Computed values

52.7Al2O3–35.1SiO2–12.2CaO glass (mol%); r2SCAN+rVV10 (remark: a learned potential made the glass; this method failed its lab check; its conductivities tend to be low); kAF (T = 600 K) 1.48 W/mK
65HfO2–35ZrO2 glass (mol%); r2SCAN+rVV10 (remark: a learned potential made the glass; this method failed its lab check; its conductivities tend to be low); kAF (T = 600 K) 1.03 W/mK
24.2Ta2O5–47.2ZrO2–28.6HfO2 glass (mol%); r2SCAN+rVV10 (remark: a learned potential made the glass; this method failed its lab check; its conductivities tend to be low); kAF (T = 100 K) 0.412 W/mK; kAF (T = 150 K) 0.569 W/mK; kAF (T = 200 K) 0.687 W/mK; kAF (T = 250 K) 0.774 W/mK; kAF (T = 400 K) 0.918 W/mK; kAF (T = 500 K) 0.964 W/mK
58ZnO–42SnO2 glass (mol%); r2SCAN+rVV10 (remark: a learned potential made the glass; this method failed its lab check; its conductivities tend to be low); kAF (T = 600 K) 0.922 W/mK
Si0.58Al0.3Zr0.12O1.023N0.551 glass; r2SCAN+rVV10 (remark: a learned potential made the glass; this method failed its lab check; its conductivities tend to be low); kAF (T = 600 K) 1.34 W/mK
30.7Al2O3–43.1SiO2–26.1HfO2 glass (mol%); r2SCAN+rVV10 (remark: a learned potential made the glass; this method failed its lab check; its conductivities tend to be low); kAF (T = 600 K) 1.08 W/mK
Ge21As18Te47Se14 glass; r2SCAN+rVV10 (remark: a learned potential made the glass; this method failed its lab check; its conductivities tend to be low); kAF (T = 100 K) 0.122 W/mK; kAF (T = 150 K) 0.127 W/mK; kAF (T = 200 K) 0.129 W/mK; kAF (T = 250 K) 0.130 W/mK; kAF (T = 400 K) 0.131 W/mK; kAF (T = 500 K) 0.131 W/mK
amorphous Sn46Ga35Zn19 oxide; r2SCAN+rVV10 (remark: a learned potential made the glass; this method failed its lab check; its conductivities tend to be low); kAF (T = 100 K) 0.462 W/mK; kAF (T = 150 K) 0.621 W/mK; kAF (T = 200 K) 0.729 W/mK; kAF (T = 250 K) 0.804 W/mK; kAF (T = 400 K) 0.921 W/mK; kAF (T = 500 K) 0.956 W/mK
65.3Al2O3–34.7TiO2 glass (mol%); r2SCAN+rVV10 (remark: a learned potential made the glass; this method failed its lab check; its conductivities tend to be low); kAF (T = 600 K) 1.79 W/mK
Ge32As7Se61 glass; r2SCAN+rVV10 (remark: a learned potential made the glass; this method failed its lab check; its conductivities tend to be low); kAF (T = 100 K) 0.143 W/mK; kAF (T = 150 K) 0.154 W/mK; kAF (T = 200 K) 0.159 W/mK; kAF (T = 250 K) 0.161 W/mK; kAF (T = 400 K) 0.164 W/mK; kAF (T = 500 K) 0.165 W/mK
50HfO2–27WO3–23BaO glass (mol%); r2SCAN+rVV10 (remark: a learned potential made the glass; this method failed its lab check; its conductivities tend to be low); kAF (T = 600 K) 0.594 W/mK
40.8Ta2O5–26.8SiO2–22.5TiO2–9.9HfO2 glass (mol%); r2SCAN+rVV10 (remark: a learned potential made the glass; this method failed its lab check; its conductivities tend to be low); kAF (T = 600 K) 0.833 W/mK
63Al2O3–31.9MgO–5La2O3 glass (mol%); r2SCAN+rVV10 (remark: a learned potential made the glass; this method failed its lab check; its conductivities tend to be low); kAF (T = 100 K) 0.528 W/mK; kAF (T = 150 K) 0.833 W/mK; kAF (T = 200 K) 1.06 W/mK; kAF (T = 250 K) 1.23 W/mK; kAF (T = 400 K) 1.51 W/mK; kAF (T = 500 K) 1.60 W/mK
56.1SnO2–26.6Ga2O3–17.3In2O3 glass (mol%); r2SCAN+rVV10 (remark: a learned potential made the glass; this method failed its lab check; its conductivities tend to be low); kAF (T = 600 K) 0.965 W/mK
amorphous Ge39P12Se27S22; r2SCAN+rVV10 (remark: a learned potential made the glass; this method failed its lab check; its conductivities tend to be low); kAF (T = 600 K) 0.210 W/mK
50.4La2O3–34.6MgO–15HfO2 glass (mol%); r2SCAN+rVV10 (remark: a learned potential made the glass; this method failed its lab check; its conductivities tend to be low); kAF (T = 100 K) 0.427 W/mK; kAF (T = 150 K) 0.572 W/mK; kAF (T = 200 K) 0.669 W/mK; kAF (T = 250 K) 0.733 W/mK; kAF (T = 400 K) 0.826 W/mK; kAF (T = 500 K) 0.852 W/mK